DFT results

Q: What does DFT-r2SCAN give for Ni2Al in Cmc21 (at 10 GPa)?
A: The density of electronic states g(E) within roughly 0.2 eV on either side of the Fermi level is 0.680 states/eV per atom.

Task: estimate the DFT-PBEsol result for MgScPtAu in F$\bar{4}$3m, cubic (on the lattice of MgScPtCu).
Answer: density of electronic states g(E) within roughly 0.2 eV on either side of the Fermi level 0.438 states/eV per atom, ⟨v$_F$⟩ 8.788 10⁵ m/s, directionally averaged bare plasma frequency 7.141 eV and (ρλ)_avg over directions 8.240 10⁻¹⁶ Ω m²

Task: estimate the WC result for Cu$_7$Ge in Fm$\bar{3}$m, cubic (+2.25% shear strain between [110] and [001]).
Answer: density of electronic states g(E) within roughly 0.2 eV on either side of the Fermi level 0.277 states/eV per atom

Q: What does DFT-HSE06 give for Ni2Al2Ge in P-3m1?
A: The density of electronic states g(E) within roughly 0.2 eV on either side of the Fermi level is 0.194 states/eV per atom, the Hill-averaged shear modulus G$_H$ is 88.28 GPa, the VRH Young's modulus is 221.3 GPa, the elastic constant C$_{11}$ is 259.5 GPa, the elastic constant C$_{12}$ is 117.7 GPa and the elastic constant C$_{13}$ is 76.72 GPa.

Task: estimate the optB86b-vdW result for TiAg in Pm$\bar{3}$m, cubic.
Answer: density of electronic states g(E) within roughly 0.2 eV on either side of the Fermi level 0.986 states/eV per atom, ⟨v$_F$⟩ 2.868 10⁵ m/s, spin polarization near the Fermi level -0.22 % and highest spin moment of any atom 0.696 μ_B

Q: What does DFT-r2SCAN give for tetragonal molybdenum monoboride?
A: The density of electronic states g(E) within roughly 0.2 eV on either side of the Fermi level is 0.312 states/eV per atom.

Task: estimate the TPSS result for fluorite-type PtGa$_2$ in Fm$\bar{3}$m, cubic (-1% uniaxial strain along [001]).
Answer: density of electronic states g(E) within roughly 0.2 eV on either side of the Fermi level 0.385 states/eV per atom, ⟨v$_F$⟩ 10.48 10⁵ m/s, strain energy per atom 0.226 meV per atom and longitudinal stress in uniaxial tension (+) or compression (−) -0.403 GPa

Task: estimate the WC result for AlCu in P6/mmm (+2.4% uniaxial strain along [1-100]).
Answer: density of electronic states g(E) within roughly 0.2 eV on either side of the Fermi level 0.304 states/eV per atom

Task: estimate the r²SCAN+SOC result for La$_3$Zn$_2$Ga in P4/mmm, tetragonal (+0.75% biaxial strain in the (100) plane).
Answer: density of electronic states g(E) within roughly 0.2 eV on either side of the Fermi level 1.031 states/eV per atom, strain energy per atom 0.565 meV per atom and avg. in-plane stress (+ = tension) 0.489 GPa

Task: estimate the r²SCAN+rVV10 result for TiZnNi6 in Cmmm.
Answer: density of electronic states g(E) within roughly 0.2 eV on either side of the Fermi level 1.212 states/eV per atom

Task: estimate the DFT-PBEsol result for Sc3ZnAl2 in P4/mmm (+1.5% biaxial strain in the (110) plane).
Answer: density of electronic states g(E) within roughly 0.2 eV on either side of the Fermi level 0.574 states/eV per atom, strain energy per atom 4.788 meV per atom and avg. in-plane stress (+ = tension) 2.701 GPa

Q: What does OFR2 give for AgRuAu2 in I-4m2?
A: The density of electronic states g(E) within roughly 0.2 eV on either side of the Fermi level is 0.973 states/eV per atom, the ⟨v$_F$⟩ is 2.611 10⁵ m/s, the spin polarization near the Fermi level is -55.59 % and the highest spin moment of any atom is 1.637 μ_B.

Q: What does EV93 give for ordered Mo$_{0.5}$W$_{0.5}$C in P6$_3$/mmc, hexagonal?
A: The density of electronic states g(E) within roughly 0.2 eV on either side of the Fermi level is 0.276 states/eV per atom.

Q: What does WC give for PtPd$_2$ in Cmcm, orthorhombic?
A: The density of electronic states g(E) within roughly 0.2 eV on either side of the Fermi level is 1.959 states/eV per atom.

Task: estimate the SCAN+rVV10 result for YNiB$_2$ in Amm2, orthorhombic (+0.75% uniaxial strain along [100]).
Answer: density of electronic states g(E) within roughly 0.2 eV on either side of the Fermi level 0.558 states/eV per atom, ⟨v$_F$⟩ 2.889 10⁵ m/s, strain energy per atom 0.809 meV per atom and longitudinal stress in uniaxial tension (+) or compression (−) 1.189 GPa

Task: estimate the PBEsol+SOC result for IrNiCu in I4mm, tetragonal (on the lattice of CoNiCu).
Answer: density of electronic states g(E) within roughly 0.2 eV on either side of the Fermi level 1.140 states/eV per atom